crystal, symmetry, case, theory, result
Sb3O3(BO3), #4, (012) surface plane, r²SCAN+rVV10, γ_surf 0.24 J m-2
GeSi2, R-3m, -, r2SCAN, magnetic moment per atom 0.00 μ_B/atom
Cd5Se4S, #156, -, HSE06, computed minimum vertical gap between the valence and conduction bands 1.57 eV
Pb3GeTe4, #217, -, r²SCAN+rVV10, magnetic moment per atom 0.00 μ_B/atom
CdTe2, #61, temperature: 300, Boltzmann equation in r²SCAN+rVV10, "average lattice thermal conductivity at 300 K from the Boltzmann transport equation with r2SCAN 0.50 W/m-K; lowest directional κL at 300 K (r2SCAN, phonon BTE) 0.47 W/m-K; κL anisotropy (max/min) at 300 K from the r²SCAN phonon BTE 1.12; ⟨Γ/ω⟩ (phonon BTE, r2SCAN, 300 K) 7.64 %; relative coherence contribution to the lattice thermal conductivity at 300 K (BTE, r2SCAN) 37.24 %"
MnPo, #194, -, r2SCAN, bulk elastic modulus 49 GPa
Cs2NiTe2, #5, -, HSE06, computed minimum vertical gap between the valence and conduction bands 1.74 eV
SnGeSe4, #91, "temperature: 900, bands: hse06, carriers: holes, doping: 19", strained cells' stresses (r²SCAN), P-wave modulus (AMSET input) 76 GPa
K5InSe4, #14, (100) surface plane, r²SCAN+rVV10, γ_surf 0.29 J m-2
Ag2CuO4, #2, -, r²SCAN+U, crystallographic density Dx 6.16 g/cc; decomposition energy ΔEd (compound minus competing phases) 84 meV per atom; Fermi-level density of states 0.33 per eV per atom
Tb7P2S6, #225, -, r2SCAN, G 57 GPa; modulus of elasticity in tension 139 GPa
Tl2In10Sn3Te19, #5, -, r²SCAN+rVV10, "r2SCAN phonon thermal conductivity in the a direction at 300 K from Boltzmann transport theory 0.29 W/m-K; κ_lat,b (300 K, BTE, r2SCAN) 0.24 W/m-K; c-axis κ_lat at 300 K from first-principles Boltzmann transport (r²SCAN) 0.22 W/m-K; phonon MFP at 50% of cumulative κL at 300 K from the Boltzmann transport equation with r2SCAN 25.7 nm; r2SCAN-BTE orientationally averaged lattice thermal conductivity at 300 K in the isotopically pure limit 0.25 W/m-K; four-phonon contribution to the total scattering rate of heat-carrying phonons at 300 K (BTE, r2SCAN) 17.2 %"